Computed values

bare Mo(110), surface Mo atom (bonded to 10 Mo, and to O of the adsorbate; 0.1 Å above the adsorbate-free surface's top heavy atom; one of 3 alike) beside intact adsorbed Si(nPr)(OMe)3, coverage 0.65 per nm² / r2SCAN on r2SCAN+rVV10 geometries (remark: at best metastable, as a reacted form is lower) / Bader charge on Mo in the ground state: 0.14 e / Bader charge of Mo with the core hole (hole charge included): -0.30 e
AlN(0001) with H$_{2}$O adsorbed on a quarter of the first-layer Al atoms and OH on all the others, Mo atom (bonded to 2 O and 2 Cl, and to O of the surface) of intact adsorbed MoO2Cl2, areal coverage of 1.00 per square nanometer / r2SCAN on r2SCAN+rVV10 geometries (remark: the slab has an unscreened polarization field; the surface is metastable, as it has a lower form; less sure, as electrons probably drifted into a level that the hole pulls down) / Bader charge of Mo with the core hole (hole charge included): 2.21 e / screening electrons gained by the adsorbate with the core hole (Bader count, which overstates charge transfer): 0.36